DFT results

A Sn dopant on a Ga site (Sn_Ga) (site 2 of 3) in La₂CuGa₄Al₃ (No. 21) (substitution level 1/12) was studied in r²SCAN+SOC, where its electronic DOS in a window of about ±0.4 eV centered on the Fermi energy equals 0.300 states/eV per atom.

Within rev-vdW-DF2, Nb₂GaC MAX phase is found to have an electronic DOS in a window of about ±0.4 eV centered on the Fermi energy of 0.412 states/eV per atom.

Within MVS, SrScPt₂In (No. 119) is found to have an electronic DOS in a window of about ±0.4 eV centered on the Fermi energy of 0.607 states/eV per atom.

A neutral interstitial B atom (Bᵢ) in Ti₃ZnN (No. 221) (cell size N_atoms = 35) was studied in DFT-PBEsol, where its electronic DOS in a window of about ±0.4 eV centered on the Fermi energy equals 0.655 states/eV per atom.

Within DFT-PBEsol, a neutral Pd vacancy in Mg4Pd3 (R-3) (28-atom cell) (remark: doubtful) is found to have an electronic DOS in a window of about ±0.4 eV centered on the Fermi energy of 0.389 states/eV per atom.

Within DFT-r2SCAN, neutral antisite Pd on the Pt sublattice (Pd_Pt) (next to 8 Fe and 4 Pt) in Fe₅Pt₄Pd (No. 12) (cell size N_atoms = 30) is found to have an electronic DOS in a window of about ±0.4 eV centered on the Fermi energy of 0.595 states/eV per atom, a spin polarization near the Fermi level of -50.59 %, a net spin magnetic moment per cell of 52.23 Bohr magnetons and a maximum local spin moment of 3.204 Bohr magnetons.

A neutral Ta-site vacancy (V_Ta) (14-fold site) in Ta₃Ni₂ (No. 139) (cell size N_atoms = 25) was studied in DFT-r2SCAN, where its electronic DOS in a window of about ±0.4 eV centered on the Fermi energy equals 0.758 states/eV per atom.

Ag₄CuIn (No. 123) was studied in DFT-HSE06 (remark: doubtful), where its electronic DOS in a window of about ±0.4 eV centered on the Fermi energy equals 0.260 states/eV per atom.